Calculated properties

Formula  Space group  Theory  Magnetic moment per atom [μB/atom]
Rh2Al9  P21/c  DFT-r2SCAN  0.0
K3BiO3  I-43m, no. 217  DFT-r2SCAN  0.0